Calculated properties

Ba2P (Fm-3m) by PET-OMAD-S (machine-learned potential) → formation enthalpy -0.8 eV per atom